First-principles data

According to PBEsol, randomly placed Al atoms on La sites in Al2La (space group Fd-3m) (5.9 per 100 lattice sites, or 18% of the La sites) has a typical distance from La to the nearest La of 3.48 Å, a typical distance from La to the nearest Al of 3.23 Å and a typical distance from Al to the nearest Al of 2.79 Å. At the PBEsol level, a single Nb adatom on bare MgO(100) (remark: the same calculation in r2SCAN+rVV10 missed its lab check on metal adatoms) shows an adsorption energy from the free atom (negative if bound) of -1.735 eV.